Calculated properties

Crystal  Space group  Case  Functional  Remark  Formation enthalpy [eV]
ScAl3C3  #194  neutral Sc vacancy (V_Sc), 56-atom cell, chemical potentials of the pure elements  r2SCAN  doubtful  7.03